DFT results

Formula	Space group	Theory	Result
Sr2BiGaO5	Cmc21, No. 36	DFT-r2SCAN	number of electrons in occupied 6s states per Bi atom 1.8; occupied Bi 6s band center relative to the valence band maximum -8.41 eV; number of electrons in occupied 6p states per Bi atom 1.4; occupied Bi 6p band center relative to the valence band maximum -3.68 eV; number of electrons in occupied 4s states per Ga atom 0.5; occupied Ga 4s band center relative to the valence band maximum -5.90 eV
Sc6Ir5In	Immm, No. 71	DFT-r2SCAN	number of electrons in occupied 5p states per In atom 2.6; band center ε_5p − EF of occupied In states -2.96 eV
ZrPd4In3	P4/mmm	DFT-r2SCAN	number of electrons in occupied 4d states per Zr atom 2.8; band center ε_4d − EF of occupied Zr states -2.81 eV; number of electrons in occupied 4d states per Pd atom 9.3; band center ε_4d − EF of occupied Pd states -3.44 eV; number of electrons in occupied 5s states per In atom 1.0; band center ε_5s − EF of occupied In states -6.49 eV
LaMgIn2	Fm-3m, No. 225	DFT-r2SCAN	number of electrons in occupied 5d states per La atom 2.5; band center ε_5d − EF of occupied La states -2.64 eV; number of electrons in occupied 4f states per La atom 0.2; band center ε_4f − EF of occupied La states -0.92 eV; number of electrons in occupied 5s states per In atom 1.3; band center ε_5s − EF of occupied In states -5.54 eV
GaTeF	Pm, No. 6	r²SCAN+rVV10	number of electrons in occupied 4s states per Ga atom 1.0; occupied Ga 4s band center relative to the valence band maximum -5.92 eV; number of electrons in occupied 4p states per Ga atom 1.5; occupied Ga 4p band center relative to the valence band maximum -4.22 eV; number of electrons in occupied 5s states per Te atom 1.7; occupied Te 5s band center relative to the valence band maximum -10.35 eV
MnS3O9	Cc	r²SCAN+U	number of electrons in occupied 3d states per Mn atom 5.1; occupied Mn 3d band center relative to the valence band maximum -2.13 eV; number of electrons in occupied 3p states per S atom 1.6; occupied S 3p band center relative to the valence band maximum -6.51 eV; number of electrons in occupied 2p states per O atom 4.8; occupied O 2p band center relative to the valence band maximum -3.90 eV
MgSO3	Pnma, No. 62	DFT-r2SCAN	number of electrons in occupied 3p states per S atom 2.1; occupied S 3p band center relative to the valence band maximum -5.38 eV; number of electrons in occupied 2p states per O atom 5.0; occupied O 2p band center relative to the valence band maximum -3.42 eV
Co5ZnAl4	P4/mmm, No. 123	DFT-r2SCAN	number of electrons in occupied 3d states per Co atom 8.1; band center ε_3d − EF of occupied Co states -1.81 eV; number of electrons in occupied 3d states per Zn atom 9.9; band center ε_3d − EF of occupied Zn states -7.15 eV; number of electrons in occupied 3p states per Al atom 2.4; band center ε_3p − EF of occupied Al states -4.27 eV